formula, symmetry, method, result
Cu6ThO8, "Fm-3m, no. 225", DFT (r2SCAN), density 5.92 g/cm³; energy above competing phases 117 meV/atom; cohesive energy 4.81 eV/atom
Co3WN5, "P3m1, no. 156", DFT (r2SCAN), formation energy 0.0 eV per atom
RuIrO5, "P2_1, no. 4", r2SCAN+rVV10, formation energy -0.9 eV per atom
Cu2GaAlS4, "I-42m, no. 121", DFT (r2SCAN), formation energy -0.8 eV per atom